Computed values

[PBE0-D3(BJ)/SMD//B3LYP-D4] aqueous-phase reaction of SiF2(CH3)(OSiH3) with H3PO4 to form SiF2(CH3)(OP(O)(OH)2) and SiH3(OH), 1 M in pure H2O, no dissociation, no explicit solvent waters (remark: checked against only a few measurements): Gibbs free energy change for the reaction at 25 °C = 17.2 kJ mol⁻¹
[HSE06 at r2SCAN's lattice] zinc-blende GaSb [F-43m], vacancy of Ga next to interstitial H, charge -2, C3v symmetry, local vibrational mode: the highest of 2, mainly a stretch of Sb-H: vibrational wavenumber in the harmonic approximation using a cell with 64 sites and a single k point = 1893 1/cm
[r2SCAN ΔSCF on r2SCAN+rVV10 geometries] hydroxylated wurtzite ZnO(0001) with a bridging OH density of 5.6 × 10¹⁴ cm⁻², surface Zn atom (bonded to 4 O; 1.3 Å below the adsorbate-free surface's top heavy atom; one of 2 alike) beside intact adsorbed SiH2Cl2, adsorbed at a surface density of 0.92 × 10¹⁴ per cm² (remark: its lab check passed, but had no case like this; the slab has an unscreened polarization field; the slab's own field lowers the top's lines by roughly 0.2 eV against the substrate's; its calibration, in a metal, may not carry over; at best metastable, as a reacted form is lower; a bond of the surface opens): Zn 2p3/2 binding energy (referenced to the vacuum level of the adsorbate-free surface, calibrated to one measured line) = 1024.44 eV
[ωB97M-V/SMD//B3LYP-D4] aqueous cleavage of the Si-O bond of SiH2(SiH3)-OH (a cluster model of silicon) by F⁻, microsolvated by 3 extra waters, 1 mol/L etchant, associative route (remark: this method missed its lab check): electronic energy of TS1 (Si–F bond formation) relative to the isolated reactants = -22.6 kJ mol⁻¹, electronic energy of the post-reactive complex measured from the reactants at infinite separation = 33.3 kJ mol⁻¹